Computed values

According to SCAN, TiSiC2 (space group P3m1) has a calculated largest gap near E_F of 1.032 eV and a calculated occupied-unoccupied gap of 1.032 eV.

At the PET-OMat-S (machine-learned potential) level, a neutral Ni vacancy in Hf2PtNiGe2 (space group P-4m2) (24-atom cell, from the pure elements) shows a formation enthalpy of 1.87 eV.